(112)-oriented tetragonal Fe$_5$CoB$_2$ surface (space group I$\bar{4}$m2)
functional: r2SCAN
γ$_{surf}$: 2.55 J m-2

(0001)-oriented trigonal KCoPt$_2$O$_6$ surface (space group P$\bar{3}$1m), non-spin-polarized
functional: r²SCAN+U
γ$_{surf}$: 0.38 J m-2